Simulation summary

Q: What does DFT (PBEsol) give for a sheet of TiMo3S6Se2 (+1% biaxial strain in its plane) (remark: doubtful)?
A: The E_vac − E_VBM is 5.9 eV.

Q: What does DFT (PBE) give for a 2D sheet of WTe2 (tungsten ditelluride) (+0.75% biaxial strain in its plane)?
A: The E_vac − E_VBM is 4.7 eV.